Simulation summary

* PbSnMgTe3 (space group C2): AK13 onset of strong absorption (10 per μm) 1.466 eV, reflectance at 589 nm 48.81 %, refractive index at 589 nm 4.978, extinction coefficient at 589 nm 1.779, refractive index at 193 nm 1.576, extinction coefficient at 193 nm 1.432
* Au2InSb (space group P-1): PET-OMat-S (machine-learned potential) bulk modulus 66 GPa
* Pd3Zn (space group Fm-3m): DFT (PBEsol) volume 14 Å³ per atom
* YPd5Al4 (space group P4/mmm), +0.75% uniaxial strain along [100]: DFT (r2SCAN) (remark: doubtful: the k-mesh, or the interpolation on it, may be too coarse) mean transverse strain -0.261 %
* LiLuNiPb (space group F-43m): EV93 hole mass (harmonic mean over directions) 0.233 m_e
* HfSn2S5Se (space group Cm): rev-vdW-DF2 formation energy -0.8 eV per atom
* Ga2Te3 (space group Fddd), on the lattice of Sc2Te3: DFT (PBEsol) mean distance to the nearest neighbour 2.713 Å, mean distance from the Ga site to its 6 nearest neighbours 2.879 Å
* FeNi2Ga (space group P4/mmm), at 5 GPa: DFT (r2SCAN) (remark: doubtful) volume 11 Å³ per atom
* Ti6O (space group P-31m), uniaxial strain ∥ [0001]: -1%: DFT-LDA density of states within about 0.2 eV of the Fermi level 0.769 states/eV per atom
* ZrTi5Sn2O (space group Cm): SevenNet-0 (machine-learned potential) volume 17 Å³ per atom
* Be3HgS4 (space group P-43m): HLE17 theoretical band gap 3.1 eV
* Np2Te5 (space group P42/nmc): hybrid DFT (HSE06) theoretical band gap 0.0 eV